DFT results

[HSE06] GaN, boron-fluorine pair (B_Ga–F_i), most stable geometry for each charge state (remark: not checked against measurements): formation energy change ΔE_form at the VBM for defect charge -1 and a -1.5% hydrostatic change in cell volume = 41 meV, formation energy change ΔE_form at the VBM for defect charge -1 and a +1.5% hydrostatic change in cell volume = -44 meV, formation energy at -2% (001) biaxial strain relative to the unstrained crystal, charge state -1, Fermi level at the valence band maximum = -567 meV, formation energy at +2% (001) biaxial strain relative to the unstrained crystal, charge state -1, Fermi level at the valence band maximum = 357 meV, ΔE_form (-1% strain, uniaxial stress ∥ [100], q = -1, EF at VBM, most stable orientation) = -132 meV, ΔE_form (+1% strain, uniaxial stress ∥ [100], q = -1, EF at VBM, most stable orientation) = 50 meV
[HSE06] InGaZnO4 in P2/m, Li on Zn's site next to interstitial H, with its cations ordered, in its lowest form at each charge (remark: the supercell may bias an open shell's anisotropy; not checked against measurements): formation energy change ΔE_form at the VBM for defect charge +1 and a -1.5% hydrostatic change in cell volume = 48 meV, formation energy change ΔE_form at the VBM for defect charge +1 and a +1.5% hydrostatic change in cell volume = -57 meV, formation energy at -2% (001) biaxial strain relative to the unstrained crystal, charge state +1, Fermi level at the valence band maximum = -123 meV, formation energy at +2% (001) biaxial strain relative to the unstrained crystal, charge state +1, Fermi level at the valence band maximum = 104 meV, formation energy relative to the unstrained crystal at -1% strain under [100] uniaxial stress, charge +1, Fermi energy at the valence band edge = -14 meV, formation energy relative to the unstrained crystal at +1% strain under [100] uniaxial stress, charge +1, Fermi energy at the valence band edge = 11 meV
[HSE06] sapphire (Al2O3), calcium substituting for aluminum (Ca_Al), most stable geometry for each charge state (remark: the supercell may bias an open shell's anisotropy; not checked against measurements): formation energy change ΔE_form at the VBM for defect charge +1 and a -1.5% hydrostatic change in cell volume = 329 meV, formation energy change ΔE_form at the VBM for defect charge +1 and a +1.5% hydrostatic change in cell volume = -327 meV, formation energy at -2% (001) biaxial strain relative to the unstrained crystal, charge state +1, Fermi level at the valence band maximum = 720 meV, formation energy at +2% (001) biaxial strain relative to the unstrained crystal, charge state +1, Fermi level at the valence band maximum = -516 meV, ΔE_form (-1% strain, uniaxial stress ∥ [100], q = +1, EF at VBM, most stable orientation) = 91 meV, ΔE_form (+1% strain, uniaxial stress ∥ [100], q = +1, EF at VBM, most stable orientation) = -111 meV
[HSE06] HfO2 in Pca21, Ta on Hf's site, in its lowest form at each charge (remark: the supercell may bias an open shell's anisotropy; not checked against measurements): formation energy change ΔE_form at the VBM for defect charge -1 and a -1.5% hydrostatic change in cell volume = 33 meV, formation energy change ΔE_form at the VBM for defect charge -1 and a +1.5% hydrostatic change in cell volume = -23 meV, formation energy at -2% (001) biaxial strain relative to the unstrained crystal, charge state -1, Fermi level at the valence band maximum = -5 meV, formation energy at +2% (001) biaxial strain relative to the unstrained crystal, charge state -1, Fermi level at the valence band maximum = -12 meV, formation energy relative to the unstrained crystal at -1% strain under [100] uniaxial stress, charge -1, Fermi energy at the valence band edge = -29 meV, formation energy relative to the unstrained crystal at +1% strain under [100] uniaxial stress, charge -1, Fermi energy at the valence band edge = 26 meV
[HSE06] beta-Ga2O3, tellurium substituting for oxygen (Te_O), most stable geometry for each charge state (remark: not checked against measurements): formation energy change ΔE_form at the VBM for defect charge +2 and a -1.5% hydrostatic change in cell volume = 310 meV, formation energy change ΔE_form at the VBM for defect charge +2 and a +1.5% hydrostatic change in cell volume = -315 meV, formation energy at +2% (001) biaxial strain relative to the unstrained crystal, charge state +2, Fermi level at the valence band maximum = -198 meV, formation energy relative to the unstrained crystal at -1% strain under [100] uniaxial stress, charge +2, Fermi energy at the valence band edge = 12 meV, formation energy relative to the unstrained crystal at +1% strain under [100] uniaxial stress, charge +2, Fermi energy at the valence band edge = -11 meV
[HSE06] diamond (C), substitutional vanadium impurity, most stable geometry for each charge state: change in defect formation energy at -1.5% volumetric strain under hydrostatic deformation, charge state 0 = 480 meV, change in defect formation energy at +1.5% volumetric strain under hydrostatic deformation, charge state 0 = -470 meV, change in defect formation energy at -2% biaxial strain in the (001) plane, most favorable orientation, charge state 0 = 959 meV, change in defect formation energy at +2% biaxial strain in the (001) plane, most favorable orientation, charge state 0 = -1194 meV, E_form(ε = -1%) − E_form(ε = 0), uniaxial σ ∥ [110], q = 0, lowest-energy orientation = 228 meV, E_form(ε = +1%) − E_form(ε = 0), uniaxial σ ∥ [110], q = 0, lowest-energy orientation = -298 meV
[HSE06] zinc-blende SiGe in F-43m, interstitial B, an ordered alloy, in its lowest form at each charge (remark: not checked against measurements): formation energy change ΔE_form at the VBM for defect charge -1 and a -1.5% hydrostatic change in cell volume = 15 meV, formation energy change ΔE_form at the VBM for defect charge -1 and a +1.5% hydrostatic change in cell volume = -20 meV, E_f(ε) − E_f(0) for charge state q = -1 with EF at the VBM, biaxial strain ε = -2% in the (001) plane, most favorable orientation = -170 meV, E_f(ε) − E_f(0) for charge state q = -1 with EF at the VBM, biaxial strain ε = +2% in the (001) plane, most favorable orientation = -350 meV, ΔE_form (-1% strain, uniaxial stress ∥ [110], q = -1, EF at VBM, most stable orientation) = -143 meV, ΔE_form (+1% strain, uniaxial stress ∥ [110], q = -1, EF at VBM, most stable orientation) = -191 meV
[HSE06] β-Si3N4 in P63/m, cadmium substituting for silicon (Cd_Si), most stable geometry for each charge state (remark: not checked against measurements): formation energy change ΔE_form at the VBM for defect charge -2 and a -1.5% hydrostatic change in cell volume = 387 meV, formation energy change ΔE_form at the VBM for defect charge -2 and a +1.5% hydrostatic change in cell volume = -384 meV, formation energy at -2% (001) biaxial strain relative to the unstrained crystal, charge state -2, Fermi level at the valence band maximum = 696 meV, formation energy at +2% (001) biaxial strain relative to the unstrained crystal, charge state -2, Fermi level at the valence band maximum = -751 meV, ΔE_form (-1% strain, uniaxial stress ∥ [100], q = -2, EF at VBM, most stable orientation) = 32 meV, ΔE_form (+1% strain, uniaxial stress ∥ [100], q = -2, EF at VBM, most stable orientation) = -156 meV
[HSE06] monoclinic ZrO2 in P21/c, vacancy of O, in its lowest form at each charge (remark: not checked against measurements): change in defect formation energy at -1.5% volumetric strain under hydrostatic deformation, charge state 0 = -20 meV, change in defect formation energy at +1.5% volumetric strain under hydrostatic deformation, charge state 0 = 8 meV, formation energy at -2% (001) biaxial strain relative to the unstrained crystal, q = 0 = -24 meV, formation energy at +2% (001) biaxial strain relative to the unstrained crystal, q = 0 = -43 meV, change in defect formation energy at -1% strain under uniaxial stress along [100], charge state 0 = 0 meV, change in defect formation energy at +1% strain under uniaxial stress along [100], charge state 0 = -5 meV
[HSE06] 3C-SiC in F-43m, iridium substituting for silicon (Ir_Si), most stable geometry for each charge state (remark: not checked against measurements): formation energy change ΔE_form at the VBM for defect charge +1 and a -1.5% hydrostatic change in cell volume = 118 meV, formation energy change ΔE_form at the VBM for defect charge +1 and a +1.5% hydrostatic change in cell volume = -112 meV, E_f(ε) − E_f(0) for charge state q = +1 with EF at the VBM, biaxial strain ε = -2% in the (001) plane, most favorable orientation = 290 meV, E_f(ε) − E_f(0) for charge state q = +1 with EF at the VBM, biaxial strain ε = +2% in the (001) plane, most favorable orientation = -49 meV, ΔE_form (-1% strain, uniaxial stress ∥ [110], q = +1, EF at VBM, most stable orientation) = 122 meV, ΔE_form (+1% strain, uniaxial stress ∥ [110], q = +1, EF at VBM, most stable orientation) = -14 meV
[PBEsol] Rh, substitutional germanium impurity (Ge_Rh) (remark: this method missed its lab check): formation energy change ΔE_form for a -1.5% hydrostatic change in cell volume = 11 meV, formation energy change ΔE_form for a +1.5% hydrostatic change in cell volume = -14 meV, formation energy shift under -2% in-plane biaxial strain on (111) = -6 meV, formation energy shift under +2% in-plane biaxial strain on (111) = -56 meV, change in defect formation energy at -1% strain under uniaxial stress along [100] = -1 meV, change in defect formation energy at +1% strain under uniaxial stress along [100] = -7 meV
[PBEsol] L12 Al3Sc in Pm-3m, In on Sc's site (remark: not checked against measurements): formation energy change ΔE_form for a -1.5% hydrostatic change in cell volume = 84 meV, formation energy change ΔE_form for a +1.5% hydrostatic change in cell volume = -83 meV, formation energy shift under -2% in-plane biaxial strain on (001) = 161 meV, formation energy shift under +2% in-plane biaxial strain on (001) = -181 meV, change in defect formation energy at -1% strain under uniaxial stress along [100] = 34 meV, change in defect formation energy at +1% strain under uniaxial stress along [100] = -37 meV
[HSE06] sinoite (Si2N2O), cobalt substituting for silicon (Co_Si), most stable geometry for each charge state (remark: the supercell may bias an open shell's anisotropy; not checked against measurements): change in defect formation energy at -1.5% volumetric strain under hydrostatic deformation, charge state 0 = 83 meV, change in defect formation energy at +1.5% volumetric strain under hydrostatic deformation, charge state 0 = -95 meV, formation energy at -2% (001) biaxial strain relative to the unstrained crystal, q = 0 = 153 meV, formation energy at +2% (001) biaxial strain relative to the unstrained crystal, q = 0 = -262 meV, change in defect formation energy at -1% strain under uniaxial stress along [100], charge state 0 = 47 meV, change in defect formation energy at +1% strain under uniaxial stress along [100], charge state 0 = -55 meV
[HSE06] Si, germanium–vacancy pair (Ge_Si–V_Si), most stable geometry for each charge state: formation energy change ΔE_form at the VBM for defect charge +1 and a -1.5% hydrostatic change in cell volume = -88 meV, formation energy change ΔE_form at the VBM for defect charge +1 and a +1.5% hydrostatic change in cell volume = 52 meV, E_f(ε) − E_f(0) for charge state q = +1 with EF at the VBM, biaxial strain ε = +2% in the (001) plane, most favorable orientation = 140 meV, ΔE_form (-1% strain, uniaxial stress ∥ [110], q = +1, EF at VBM, most stable orientation) = -59 meV
[PBEsol] NiSi2 in Fm-3m, Cu on Ni's site (remark: not checked against measurements): formation energy change ΔE_form for a -1.5% hydrostatic change in cell volume = 74 meV, formation energy change ΔE_form for a +1.5% hydrostatic change in cell volume = -73 meV, formation energy shift under -2% in-plane biaxial strain on (001) = 24 meV, formation energy shift under +2% in-plane biaxial strain on (001) = -85 meV, change in defect formation energy at -1% strain under uniaxial stress along [100] = 4 meV, change in defect formation energy at +1% strain under uniaxial stress along [100] = -13 meV
[HSE06] quartz (SiO2) in P3221, cadmium substituting for silicon (Cd_Si), most stable geometry for each charge state (remark: a doubtful state; depends on the cell's size; not checked against measurements): change in defect formation energy at -1.5% volumetric strain under hydrostatic deformation, charge state 0 = -20 meV, change in defect formation energy at +1.5% volumetric strain under hydrostatic deformation, charge state 0 = 39 meV, formation energy at -2% (001) biaxial strain relative to the unstrained crystal, q = 0 = -135 meV, E_form(ε = -1%) − E_form(ε = 0), uniaxial σ ∥ [100], q = 0, lowest-energy orientation = -185 meV, E_form(ε = +1%) − E_form(ε = 0), uniaxial σ ∥ [100], q = 0, lowest-energy orientation = -86 meV